DFT results

Σ5 (210)[001] symmetric tilt GB in CsCl-type RuAl with W on Al sites, 0.84 solutes per nm² of boundary by DFT (PBEsol) (remark: not checked against measurements; the solute's site lies off the boundary plane) -> ΔE_seg, most stable site, referenced to the like site in bulk RuAl (negative for binding) 0.07 eV